First-principles data

crystal, space group, case, functional, remark, result
monoclinic niobium oxytriiodide (NbOI3), "C2, monoclinic", -, r²SCAN, signs depend on the cell's orientation, nonlinear optical coefficient d22 33.6 pm/V; nonlinear optical coefficient d23 16.8 pm/V; nonlinear optical coefficient d16 16.6 pm/V; nonlinear optical coefficient d14 -0.32 pm/V
orthorhombic SrY2S4, "Cmcm, orthorhombic", p-type conduction, HSE06 + spin-orbit coupling, -, Seebeck coefficient at 900 K and a carrier concentration of 1e+18 cm⁻³ 704 μV/K; Seebeck coefficient at 900 K and a carrier concentration of 1e+19 cm⁻³ 506 μV/K; Seebeck coefficient at 900 K and a carrier concentration of 1e+20 cm⁻³ 312 μV/K; Seebeck coefficient at 900 K and a carrier concentration of 1e+21 cm⁻³ 148 μV/K
trigonal STGS (Sr3Ga3TaSi2O14), "P321, trigonal", -, r²SCAN, -, strontium phonon band centre 132 cm-1; gallium phonon band centre 251 cm-1; tantalum phonon band centre 173 cm-1; silicon phonon band centre 588 cm-1; oxygen phonon band centre 472 cm-1
Eu2MgIrO6, P21/c, -, PBEsol+U, -, highest polar longitudinal optical phonon frequency 654 cm-1
Ca2AsPO7, Cm, electrons, r2SCAN + spin-orbit coupling, -, maximum PF/τ at 300 K 3.1 ×10¹⁰ W/(m K² s); maximum PF/τ at 600 K 8.4 ×10¹⁰ W/(m K² s); maximum PF/τ at 900 K 14 ×10¹⁰ W/(m K² s)
orthorhombic InAl2N3, "Cmc21, orthorhombic", absolute temperature 600 K, r²SCAN, -, frequency below which phonons contribute 50% of κL in 100 nm grains 115 cm-1; frequency below which phonons contribute 90% of κL in 100 nm grains 378 cm-1
monoclinic Tl2B2Se7, "C2/c, monoclinic", -, HSE, -, high-frequency dielectric constant 6.81; optical index n 2.61; birefringence 0.439; optical reflectivity at photon energies below Eg 0.199; electronic dipole polarizability 44.2 Å³ per formula unit
eta-Nb4Ni2C, -, -, r²SCAN, -, F_vib including zero-point energy at 50 K 45 meV per atom; F_vib including zero-point energy at 100 K 43 meV per atom; F_vib including zero-point energy at 200 K 28 meV per atom; F_vib including zero-point energy at 298 K 5 meV per atom; F_vib including zero-point energy at 600 K -108 meV per atom; F_vib including zero-point energy at 1000 K -316 meV per atom
high-temperature Ba3Y(BO3)3, -, -, r²SCAN, -, cv at 298 K 0.410 kJ/(kg K)
monoclinic Y2VO5, "C2/c, monoclinic", -, r2SCAN+U, -, V local moment 0.71 μ_B
Mg3Ta2Al18, Fd-3m, -, r²SCAN, -, mean linear thermal expansivity at 1000 K 14.7 10⁻⁶/K
rhombohedral SrGe7P12, "R-3, rhombohedral", -, r²SCAN, -, F_vib including zero-point energy at 50 K 44 meV per atom; F_vib including zero-point energy at 100 K 41 meV per atom; F_vib including zero-point energy at 200 K 26 meV per atom; F_vib including zero-point energy at 298 K 2 meV per atom; F_vib including zero-point energy at 600 K -112 meV per atom; F_vib including zero-point energy at 1000 K -322 meV per atom
triclinic La2(HPO3)3·2H2O, "P-1, triclinic", -, r²SCAN, -, F_vib including zero-point energy at 50 K 144 meV per atom; F_vib including zero-point energy at 100 K 143 meV per atom; F_vib including zero-point energy at 200 K 134 meV per atom; F_vib including zero-point energy at 298 K 120 meV per atom; F_vib including zero-point energy at 600 K 49 meV per atom; F_vib including zero-point energy at 1000 K -91 meV per atom
rhombohedral Cu3TaTeSe3, "R3m, rhombohedral", absolute temperature 300 K, r²SCAN, -, lattice heat conductivity 4.4 W/m-K; κ_lat without phonon-isotope scattering 4.5 W/m-K; lattice thermal conductivity at a grain size of 100 nm 2.3 W/m-K; phononic thermal diffusivity 2.7 mm²/s; CV 1.67 MJ/(m³ K); anharmonic phonon linewidth as a percentage of phonon frequency (weighted by heat capacity) 1.6
Ba2TaMoN5, Cmc21, at 600 K, r²SCAN, -, median free path ℓ of the phonons that carry heat 5.4 nm; median speed of heat-carrying phonons 2.1 km/s; median τ of heat-carrying phonons 2.8 ps
alpha-SnS, Pnma, -, r2SCAN + spin-orbit coupling, "The undoped crystal's own electrons and holes change the coefficient by 10 μV/K or more up to 10¹⁸ per cm³ at 900 K, and the second set's often at heavier doping and lower temperature too. Those values hang on the gap, and on giving electrons and holes the same relaxation time. r2SCAN usually makes a gap too narrow. HSE06 gives these bands a gap of 1.17 eV", "σ/τ (undoped, 600 K) 0.00051 ×10¹⁸ per Ω m s; σ/τ (undoped, 900 K) 0.023 ×10¹⁸ per Ω m s"